Computed values

LDA run on tetragonal (P42/nmc) Hf0.75Zr0.25O2:Sr with Sr at a cation-site fraction of 3.12% and compensating V_O at an O-site fraction of 1.56%, stress-free, one quasi-random Hf23Zr8SrO63 cell (remark: the same calculation in r2SCAN+rVV10 missed its lab check; the tetragonal cell is distorted, and is tetragonal only on average; linear only in small fields) finished: ⟨ε^S⟩, static relative permittivity = 27.9, smallest principal component of the clamped static dielectric tensor = 25.3, middle eigenvalue of the static dielectric tensor at fixed strain = 29.1, largest principal static dielectric constant at fixed strain = 29.4
LDA run on polar orthorhombic ZrO2 (space group 29) with cation-site Bi at 6.25% and compensating O vacancies on 1.56% of the O sublattice, stress-free, one quasi-random Zr30Bi2O63 cell finished: ⟨ε^S⟩, static relative permittivity = 25.6, ε11^S (static, a = long axis) = 22.2, ε22^S (static) = 27.0, static relative permittivity εr along the polar c-axis at constant strain = 27.5